HSE06 predicts that Sr2Au3Ge (space group R-3m) (+1.5% biaxial strain in the (0001) plane) (remark: doubtful) has a total energy per atom referenced to zero strain of 2.656 meV atom⁻¹. HISS gives C$_3$Ge$_2$Si$_5$ (space group I$\bar{4}$m2, no. 119) (+0.8% biaxial strain parallel to (001)) (remark: doubtful) a total energy per atom referenced to zero strain of 1.840 meV atom⁻¹. rigid-ion Morse (force field) gives Mg3ZnO4 (space group Pm-3m) (-1% biaxial strain in the (001) plane) a total energy per atom referenced to zero strain of 2.025 meV atom⁻¹ and an average of the two in-plane principal stresses (tension taken as positive) of -3.538 GPa. LAK predicts that MgAlIn2 (space group I-4m2) (+1.5% biaxial strain in the (001) plane) (remark: doubtful) has a total energy per atom referenced to zero strain of 1.862 meV atom⁻¹. PET-OMat-S (machine-learned potential) gives ordered AlP$_{0.5}$Sb$_{0.5}$ (space group P3m1, no. 156) (-3% [11$\bar{2}$0] uniaxial strain) a total energy per atom referenced to zero strain of 6.618 meV atom⁻¹ and a uniaxial stress (tension positive) of -2.795 GPa. r2SCAN predicts that ScAlCO (space group P63mc) (+0.8% uniaxial strain along [1-100]) has a total energy per atom referenced to zero strain of 0.692 meV atom⁻¹ and a uniaxial stress (tension positive) of 2.534 GPa. MACE-MPA-0 (machine-learned potential) gives ordered CdSe$_{0.6}$Te$_{0.4}$ (space group R3m, no. 160) (+1.5% [0001] uniaxial strain) a total energy per atom referenced to zero strain of 1.166 meV atom⁻¹ and a uniaxial stress (tension positive) of 0.764 GPa. PET-OMat-S+D3(BJ) (machine-learned potential) gives GeO$_3$Zn (space group Amm2, no. 38) (+2.4% [010] uniaxial strain) a total energy per atom referenced to zero strain of 4.938 meV atom⁻¹ and a uniaxial stress (tension positive) of 4.562 GPa. EAM (force field) gives Ni5Al3 (space group Cmmm) (+3% biaxial strain in the (010) plane) a total energy per atom referenced to zero strain of 16.82 meV atom⁻¹ and an average of the two in-plane principal stresses (tension taken as positive) of 7.470 GPa. PET-OMAD-S (machine-learned potential) gives ordered Mg$_{0.5}$Cd$_{0.5}$Te (space group R3m, no. 160) (uniaxial ε_[0001] = -3%, ε$_⊥$ = 0) a total energy per atom referenced to zero strain of 5.648 meV atom⁻¹ and a uniaxial stress (tension positive) of -1.807 GPa. Stillinger-Weber (force field) gives cubic SeZn (under +1.8% shear between [110] and [001]) a total energy per atom referenced to zero strain of 0.697 meV atom⁻¹ and a shear stress σ$_s$ of 0.545 GPa. r2SCAN predicts that IrSiTa (space group F$\bar{4}$3m, no. 216) (-1.5% [111] uniaxial strain) has a total energy per atom referenced to zero strain of 3.741 meV atom⁻¹ and a uniaxial stress (tension positive) of -4.607 GPa. MACE-MPA-0 (machine-learned potential) gives 2H-AlCuO$_2$ (space group P6$_3$/mmc, no. 194) (-0.8% biaxial strain parallel to (10$\bar{1}$0)) a total energy per atom referenced to zero strain of 1.756 meV atom⁻¹ and an average of the two in-plane principal stresses (tension taken as positive) of -3.476 GPa. r2SCAN gives BC8 Si (-0.5% biaxial strain parallel to (111)) a total energy per atom referenced to zero strain of 0.635 meV atom⁻¹ and an average of the two in-plane principal stresses (tension taken as positive) of -1.077 GPa. OFR2 gives MgSO4 (space group I-4) (-1% uniaxial strain along [001]) a total energy per atom referenced to zero strain of 0.088 meV atom⁻¹ and a uniaxial stress (tension positive) of -0.127 GPa. r2SCAN predicts that Li2BaTiO4 (space group I-42m) (-0.75% uniaxial strain along [001]) has a total energy per atom referenced to zero strain of 0.233 meV atom⁻¹ and a uniaxial stress (tension positive) of -0.759 GPa. r2SCAN gives MgSSeZn (space group P$\bar{4}$m2, no. 115) (+2% biaxial strain parallel to (001)) a total energy per atom referenced to zero strain of 3.676 meV atom⁻¹ and an average of the two in-plane principal stresses (tension taken as positive) of 1.265 GPa. r2SCAN gives Cs2HfCl4Br2 (space group C2/m) (+1% biaxial strain in the (100) plane) a total energy per atom referenced to zero strain of 0.487 meV atom⁻¹ and an average of the two in-plane principal stresses (tension taken as positive) of 0.226 GPa. r2SCAN gives CCdN$_2$ (space group R$\bar{3}$m, no. 166) (uniaxial ε_[1$\bar{1}$00] = +1.5%, ε$_⊥$ = 0) a total energy per atom referenced to zero strain of 0.882 meV atom⁻¹ and a uniaxial stress (tension positive) of 1.740 GPa. r²SCAN+D3(BJ) predicts that ordered Al$_{0.5}$In$_{0.5}$N (space group P$\bar{4}$m2, no. 115) (+2% [100] uniaxial strain) has a total energy per atom referenced to zero strain of 3.603 meV atom⁻¹ and a uniaxial stress (tension positive) of 4.478 GPa. PBEsol predicts that Al$_3$AsPSb (space group C222, no. 21) (-2% [010] uniaxial strain) has a total energy per atom referenced to zero strain of 1.919 meV atom⁻¹ and a uniaxial stress (tension positive) of -1.226 GPa. PET-OMAD-S (machine-learned potential) predicts that ordered Ga$_{0.5}$Al$_{0.5}$N (space group Pmmn, no. 59) (under +4.5% shear between [010] and [001]) has a total energy per atom referenced to zero strain of 13.47 meV atom⁻¹ and a shear stress σ$_s$ of 10.95 GPa. r2SCAN gives AlGa$_2$InSb$_4$ (space group P$\bar{4}$2m, no. 111) ((001) biaxial strain, ε$_∥$ = +2%, ε$_⊥$ = 0) a total energy per atom referenced to zero strain of 8.433 meV atom⁻¹ and an average of the two in-plane principal stresses (tension taken as positive) of 2.115 GPa. SevenNet-l3i5 (machine-learned potential) gives GeO$_4$Sr$_2$ (space group Ama2, no. 40) (-3% biaxial strain parallel to (010)) a total energy per atom referenced to zero strain of 8.365 meV atom⁻¹ and an average of the two in-plane principal stresses (tension taken as positive) of -2.752 GPa.